Simulation summary

Crystal; Space group; System; Theory; Remark; Result
tetragonal Ba2In5AlGa2 intermetallic; P-4m2; -; WC; doubtful: it includes the strain energy of another functional's geometry; ΔHf -0.43 eV/atom
monoclinic Sr3Pt7Zn2 intermetallic; C2/m; Zn-site Ga, on 1 of 6 sublattice sites; DFT-HSE06; -; density of states N(E) averaged over approximately EF ± 0.4 eV 0.346 states/eV per atom
BaZn2Sb2; P-3m1; (11-20) surface, 6.8 Å film; optB88-vdW; -; electron affinity χ 2.67 eV
MgLa2; P4/mmm; (110) surface, 5.3 Å film; HSEsol; -; calculated band gap 0.00 eV
Fe2Pt intermetallic; -; (001) slab, ≈11-Å-thick layer; DFT-HSE06; -; calculated band gap 0.00 eV
tetragonal TiTaWAl intermetallic; P4mm; (110) slab, thickness t = 9.2 Å; r2SCAN+SOC; -; density of states N(E) averaged over approximately EF ± 0.2 eV 0.707 states/eV per atom
CdIn2GeN4; I-42m; -; DFT-r2SCAN; -; "a-axis lattice constant 4.979 Å; cell length c 9.283 Å; density ρ 6.794 g/cm^3; nearest-neighbor distance averaged over all atoms 1.995 Å; In–neighbour distance averaged over the 4 closest atoms 2.157 Å"
AgCuAlGaSe4; Pm; -; B1WC; -; atomic volume 22.6 Å³/atom